Simulation summary

Formula & Symmetry & Functional & Formation energy per atom [eV/atom] \\
\hline
ZrVAg & P4/nmm & r2SCAN & 0.00 \\